Computed values

When Cs2PdH2 (Pnnm) is calculated with r2SCAN+rVV10, the cell volume per atom is 30.5 A^3/atom.

When rhombohedral BaPdPtGa (R3m, rhombohedral) is calculated with r2SCAN, the cell volume per atom is 23.6 A^3/atom.

We ran r2SCAN on rhombohedral Zr2Ti3Rh (R-3m, rhombohedral) and found that its cell volume per atom is 18.3 A^3/atom.

We ran r2SCAN on ScNiPt6 (P4/mmm) and found that its cell volume per atom is 15.1 A^3/atom.